Simulation summary

formula & symmetry & theory & mean atomic volume [Å3/atom] \\
\hline
monoclinic HfNb3O8 & No. 12 & SevenNet-l3i5 (machine-learned potential) & 12.5 \\